Calculated properties

Task: estimate the r2SCAN result for ZnS (F-43m, No. 216) (sheared along [11-2] on (111), cell otherwise free to relax).
Answer: distance between the Zn-S neighbours that the load stretches most (at 38.5% shear strain) 2.411 Å, distance between the Zn-S neighbours that the load stretches most (at 42% shear strain) 2.425 Å, distance between the Zn-S neighbours that the load stretches most (at 45.5% shear strain) 2.441 Å, distance between the Zn-S neighbours that the load stretches most (at 49% shear strain) 2.458 Å, distance between the Zn-S neighbours that the load stretches most (at 52.5% shear strain) 2.479 Å and distance between the Zn-S neighbours that the load stretches most (at 56% shear strain) 2.498 Å

Task: estimate the HSE06 on r2SCAN+rVV10 geometries result for rock salt AlN with P on 4.17% of the anion sites (no external stress, supercell composition Al48P2N46) (remark: this method missed its lab check).
Answer: calculated band gap (counting any defect levels) 3.7 eV

Q: What does LAK on r2SCAN geometries give for an In atom (bonded to 6 O at 2.11 to 2.22 Å) in amorphous 1:2:1 indium-gallium-zinc oxide (melt-quench model no. 8, without defects) (remark: such values missed their lab check, which had only other elements; a learned potential made the glass)?
A: The quadrupole coupling C_Q of ¹¹⁵In is -87 MHz.

Q: What does rev-vdW-DF2 give for the surface reaction SiH4* + Cl* ⟶ SiH3* + HCl* over Si-terminated Mo3Si(110) with 8.9 nm⁻² of preadsorbed Cl (A = 1.35 nm²) (remark: the layer rearranges into a higher form than its reference, and a lower one may exist)?
A: The Si-H distance in the transition state (breaking bond) is 1.93 Å, the H-Cl distance in the transition state (forming bond) is 1.68 Å, the magnitude of the transition state's imaginary frequency (rigid slab) is 823 cm-1, the net Bader charge on the adsorbate in the transition state is -0.37 e and the zero-point correction to the forward barrier is -0.07 eV.

Q: What does PBEsol ΔSCF on r2SCAN+rVV10 geometries give for an F atom (in CF2; bonded to C; one of 2 alike) of reacted CF2 (turned into CF3 (with F from the slab, on Si)) on α-cristobalite SiO2(101) surface with 4.9 F atoms per nm² (coverage 0.61 × 10¹⁴ cm⁻²) (remark: its lab check passed, but had no case like this; other products may be lower)?
A: The core-level F 1s binding energy (from the vacuum level of the adsorbate-free surface, calibrated to one measured line) is 693.64 eV.

Q: What does LAK on r2SCAN geometries give for a Zn atom (bonded to 3 O; to 4 O without the defect; 2.73 Å from the defect) at interstitial H (charge -1; as a hydroxyl; nearest metals Zn at 2.5 Å, In at 2.7 Å, Zn at 2.7 Å, Zn at 2.8 Å and In at 3.1 Å) in amorphous 2:1:3 indium-gallium-zinc oxide (remark: such values missed their lab check; a learned potential made the glass; metals trap two of the electrons, and in HSE06 such forms are almost never as stable as charge +1; includes a lasting rearrangement of the glass)?
A: The quadrupole coupling C_Q of ⁶⁷Zn is 51.2 MHz.

Task: estimate the PBEsol on rescaled r2SCAN geometries result for P at a vacancy trap on the V sublattice of VSi2 (P6_222, No. 180) (P coordinated by 8 Si and 4 V, one Si displaced from its own site onto the V sublattice, vacancy formation energy included, P supplied by PH3 with H2 released, removed V referenced to elemental V) (remark: not checked against measurements).
Answer: solution energy (without zero-point energy) 3.74 eV and solution energy (with zero-point energy from r2SCAN) 3.56 eV

Task: estimate the LAK on r2SCAN geometries result for an In atom (bonded to 6 O; 3.72 Å from the defect) at an O vacancy holding two H (charge +2; as one H on metal and a hydroxyl; the missing O was bonded to 2 Ga and 1 Zn; nearest metals Ga at 1.8 Å, Zn at 1.9 Å, Ga at 2.8 Å, Ga at 3.2 Å and In at 3.5 Å) in amorphous 10:1:1 indium-gallium-zinc oxide (remark: such values missed their lab check, which had only other elements; a learned potential made the glass).
Answer: quadrupole coupling C_Q of ¹¹⁵In 179 MHz